{"formula": "α-cristobalite SiO2(101) with 4.9 single silanols per nm²", "case": "C atom (in C4H11OSi; bonded to 2 H, O and C) of the adsorbed product of the step O-H* + SiMe3(OEt) → O-SiMe2(OEt)* + CH4, coverage 0.61 per nm²", "xc": "r²SCAN ΔSCF on r²SCAN+rVV10 geometries", "remark": "not checked against measurements; the product may have lower forms", "core-level C 1s binding-energy shift (relative to C bonded to 2 H, O and C in gaseous SiMe3(OEt)) [eV]": 0.63, "initial-state part of the C 1s shift (relative to C bonded to 2 H, O and C in gaseous SiMe3(OEt)) [eV]": 1.22, "final-state (screening) part of the C 1s shift (relative to C bonded to 2 H, O and C in gaseous SiMe3(OEt)) [eV]": -0.59}
{"formula": "amorphous InGaZnO_x (In/Ga/Zn molar ratio 2/1/1)", "case": "O atom (bonded to 3 In; 2.52 Å from the defect) at interstitial H (charge -1; as H on metal; nearest metals In at 1.9 Å, In at 1.9 Å, In at 2.9 Å, Zn at 3.3 Å and Ga at 3.4 Å)", "xc": "r²SCAN", "remark": "not checked against measurements; a learned potential made the glass; usually not the lowest form at this charge; without the cell's charged background, about 0.2 eV higher per unit of positive charge; with the core hole its sign may differ", "initial-state oxygen 1s core-electron binding energy minus its mean value in the film without defects [eV]": -0.17, "change in the atom's initial-state O 1s binding energy on introducing the defect [eV]": 0.00}
{"formula": "(210)-cut slab of B1-MgO (Fm-3m) with 9 cationic layers and vacuum on both sides", "case": "bare", "xc": "one-shot HSE06 on r²SCAN+rVV10 orbitals and geometries", "remark": "not checked against measurements; the k-mesh can miss a band edge", "electron affinity E_vac − EC (bulk EC, avg. of both faces) [eV]": -0.18}
{"formula": "P21/c monoclinic ZrO₂ with cation-site Ta (12.5%) and anion-site N (6.25%)", "case": "stress-free, one quasi-random Zr28Ta4O60N4 cell", "xc": "HSE06 on r²SCAN+rVV10 geometries", "remark": "not checked against measurements", "HOMO energy relative to the polar Pca2_1 phase, anion-aligned [eV]": -0.03, "ΔE_CBM vs polar Pca21 phase (anion alignment) [eV]": -0.09}
{"formula": "an adlayer of atomic Ru on Ru(10-11)", "case": "0.93 nm² cell", "xc": "rev-vdW-DF2", "φ (coverage 1.1 nm⁻²) [eV]": 4.82, "average QTAIM (Bader) charge per adsorbate at 1.1 nm⁻² [e]": -0.06, "φ (coverage 15.1 nm⁻²) [eV]": 5.19, "average QTAIM (Bader) charge per adsorbate at 15.1 nm⁻² [e]": -0.04}
{"formula": "otherwise H-saturated Si(110)", "case": "reaction SnCl4(g) → SnCl3* + Cl* (dissociative adsorption) at two top atoms that surface each other across a trough (bare Si and bare Si), 1.25 nm² cell", "xc": "RPBE//r²SCAN+rVV10", "remark": "not checked against measurements", "energy of the product relative to the separated reactants [eV]": -2.04}
{"formula": "amorphous hydrogenated silicon carbide (a-SiC:H) containing 42 at.% hydrogen (Si₄₀C₄₄H₆₀ model)", "case": "reaction Si-H + H2O → Si-OH + H2 of one molecule with one Si-H bond, at one 1.48 Å bond picked as typical, with the attacked Si bonded to H at 1.48, C at 1.85, C at 1.87 and C at 1.89 Å, and the leaving H to 1 Si, with the molecule beside it, before it reacts", "xc": "r²SCAN+rVV10", "remark": "the glass is a bond-switching model", "separation between the Si under attack and the departing H [Å]": 1.48, "distance of the molecule's oxygen atom from the attacked silicon atom [Å]": 5.40, "separation of the migrating hydrogen from the molecule-derived oxygen [Å]": 0.97, "distance d between the departing hydrogen and the hydrogen being transferred [Å]": 4.02}
{"formula": "layered h-GaN (constrained flat) with 33.3% Sc on the cation sublattice and the dopants restricted to every other c-plane", "case": "stress-free, Ga32Sc16N48 cell", "xc": "r²SCAN+rVV10", "remark": "not checked against measurements", "ΔE relative to wurtzite [meV per formula unit]": 215.0}
{"formula": "vapor-phase ligand metathesis of TiCl₄ with AlH₃ giving TiHCl₃ and AlH₂Cl", "xc": "ωB97X-D3(BJ)", "r(Ti–H) for the bond formed in the first product [Å]": 1.65, "Mayer's bond order for the new titanium-hydrogen bond in the first-listed product": 0.97, "partial atomic charge (Hirshfeld) on Ti in product 1 [e]": 0.44, "r_Al–Cl (new bond in product 2) [Å]": 2.10, "Mayer bond order between the newly bonded Al and Cl atoms in the second product": 1.18, "charge on the aluminum centre in the second product by Hirshfeld partitioning [e]": 0.52}
{"formula": "gas-phase reaction HfMe(OMe)3 → HfMe(OMe)2 + OMe", "xc": "PBE0-D3(BJ)", "Hf-O bond length to the leaving ligand in the reactant [Å]": 1.910, "summed Wiberg-Mayer bond order to the departing ligand": 1.00, "relaxed stretching force constant of the bond being broken [N/m]": 410, "QTAIM charge of the leaving ligand in the reactant [e]": -0.66, "vertical electronic dissociation energy (unrelaxed fragments) [kJ/mol]": 524}
{"formula": "amorphous InGaZnO₄ cooled from the melt at 3 K/ps", "case": "O atom (bonded to 3 In and 1 Ga; 3.42 Å from the defect) at an O vacancy holding one H (charge +1; as H on metal; the missing O was bonded to 2 In, 1 Ga and 1 Zn; nearest metals In at 2.1 Å, Zn at 2.2 Å, Ga at 2.2 Å, In at 2.8 Å and Ga at 3.3 Å)", "xc": "r²SCAN", "remark": "such values missed their lab check; a learned potential made the glass; includes a lasting rearrangement of the glass", "¹⁷O quadrupole coupling constant (C_Q) [MHz]": -2.63, "quadrupole asymmetry parameter η": 0.55}
{"formula": "anatase-type TiO₂", "case": "(001) film strained 50% of the way to the lattice of SrRuO3, space group I41/amd", "xc": "r²SCAN+rVV10", "remark": "not checked against measurements", "average Ti–ligand bond length [Å]": 1.958, "shortest Ti bond length [Å]": 1.955, "effective CN of Ti atoms": 6, "maximum Ti displacement from the ideal position [Å]": 0.00, "maximum O displacement from the ideal position [Å]": 0.03}
{"formula": "gaseous Ge(GeH3)Cl2", "case": "name: dichloro(germyl)germanium", "xc": "ωB97M-V//ωB97X-D3(BJ)", "remark": "not checked against measurements", "first adiabatic ionization energy [eV]": 7.46}
{"formula": "TaCl₄⁺ + SiH₃O⁻ channel in the electron-impact ion-pair dissociation of gas-phase TaCl₄(OSiH₃)", "xc": "PBE0-D3(BJ)//ωB97X-D3(BJ)", "remark": "not checked against measurements", "thermochemical threshold at 0 K [eV]": 8.68}
{"formula": "formation of MoO(OH)F₂I from MoO₂F₂ and HI via gas-phase addition", "xc": "PBE0-D3(BJ)//ωB97X-D3(BJ)", "remark": "not checked against measurements", "activation enthalpy ΔH‡ at 298 K for the singlet pathway from isolated reactants [kJ/mol]": 43.2}
{"formula": "bare anatase TiO₂(101)", "case": "etch step CH3Cl(g) → CH3 (on 1 O) + Cl (on 1 Ti) (CH3Cl breaking its C-Cl bond), 1.16 nm² cell", "xc": "RPBE//r²SCAN+rVV10", "remark": "not checked against measurements", "E_ads of the reactant prior to reaction (more negative = stronger binding) [eV]": 0.05, "E(product) − E(separated reactants) [eV]": 0.08}
{"formula": "nickel monosilicide", "sg": "Pnma", "case": "MnP-type structure, axes b < a < c, in tension along [010], other stresses relaxed", "xc": "r²SCAN", "elastic strain energy per atom under a tensile strain of 1% [meV per atom]": 0.4, "elastic strain energy per atom under a tensile strain of 2.5% [meV per atom]": 2.5, "elastic strain energy per atom under a tensile strain of 5% [meV per atom]": 10.4, "elastic strain energy per atom under a tensile strain of 7.5% [meV per atom]": 24.4, "elastic strain energy per atom under a tensile strain of 8.8% [meV per atom]": 33.8, "elastic strain energy per atom under a tensile strain of 10% [meV per atom]": 44.0}
{"formula": "aqueous reaction with reactants H₂O and SiH(SiH₃)₃ and products SiH(OH)(SiH₃)₂ and SiH₄", "case": "undissociated molecules at 1 mol/L in pure water, no explicit solvent", "xc": "ωB97M-V/C-PCM//B3LYP-D4", "remark": "checked against only a few measurements", "ΔG of reaction (25 °C) [kJ/mol]": -64.4}
{"formula": "formation of cyclo[CCCH₂CHCCCHCH₂]* and H* from cyclo[CCCH₂CHCCHCHCH₂]* on the Rh(211) facet", "xc": "harmonic transition-state theory on rev-vdW-DF2", "remark": "this method missed its lab check on barriers", "lg(k_fwd/s⁻¹) at 200 °C": 11.0, "lg(k_fwd/s⁻¹) at 300 °C": 11.3, "lg(k_fwd/s⁻¹) at 400 °C": 11.6, "base-10 logarithm of the per-site reverse rate constant in s⁻¹ at 300 °C and unit coverages": 7.6}
{"formula": "clean Mo(110) surface", "case": "Cl atom (bonded to Ti, and to Mo of the surface; one of 2 alike) of intact adsorbed TiCl4, coverage 0.89 per nm²", "xc": "r²SCAN ΔSCF on r²SCAN+rVV10 geometries", "remark": "not checked against measurements; partly dissociated, with a bond stretched by over 18%; at best metastable, as a reacted form is lower", "Cl 2p3/2 binding energy shift relative to Cl bonded to Ti in gas-phase TiCl₄ (work function of the adsorbate-free surface added) [eV]": -2.47, "Cl 2p3/2 binding-energy shift excluding final-state relaxation, relative to Cl bound to Ti in gaseous TiCl₄ and aligned to the vacuum level by adding the adsorbate-free work function [eV]": -0.09, "screening term in ΔEB(Cl 2p3/2) relative to Ti-bound Cl in TiCl₄(g), with the adsorbate-free work function φ added to the Fermi-referenced EB [eV]": -2.38}
{"formula": "gallium mononitride", "case": "lithium on the gallium site paired with germanium on the gallium site, charge -1, Cs symmetry, local vibrational mode: the 3rd highest of 8, in a phonon gap", "xc": "r²SCAN", "remark": "its lab check passed, but had no case like this", "harm. freq. [cm⁻¹]": 519}
{"formula": "stepped silicon (001)-(2×1) surface, rebonded SB edge structure, all other surface sites capped by H", "case": "reaction CH3* + H* → CH4(g) (recombinative desorption) at two neighbouring rebonded atoms at a step's foot (Ge-CH3 and Ge-H), 4.73 nm² cell", "xc": "HSE06-D3(BJ)//r²SCAN+rVV10 with a CCSD(T) cluster correction", "remark": "r2SCAN+rVV10 missed its lab check on barriers; a state with two lone dangling bonds may have a lower, spin-polarized form", "Ea [eV]": 2.80}
{"formula": "TiO₂/GeO₂ superlattice (rutile phase, (110) stacking)", "case": "3 and 1 cation planes in turn, stress-free, space group Pmmm", "xc": "GGA-PBEsol", "remark": "not checked against measurements", "lowest optical phonon frequency ω(Γ) for the 48-atom cell with no LO-TO correction [cm⁻¹]": 40, "frequency of the highest zone-center optical mode (48 atoms per cell, no LO/TO splitting) [cm⁻¹]": 806}
{"formula": "aqueous cleavage of the Si-O bond of Si(CH(CH3)2)(OH)2-OSiH3 (a cluster model of a low-k film or a silane's monolayer) by water (helped by H3PO4)", "case": "3 further explicit waters, etchant at 1 mol/L, associative path", "xc": "PBE0-D3(BJ)/SMD//B3LYP-D4", "remark": "this method missed its lab check; the change with temperature is unreliable", "decadic logarithm of the Eyring–Polanyi rate per bond in s⁻¹ at 80 °C with etchant at 1 mol dm⁻³": -3.5, "decadic logarithm of the Eyring–Polanyi rate per bond in s⁻¹ at 160 °C with etchant at 1 mol dm⁻³": -2.7}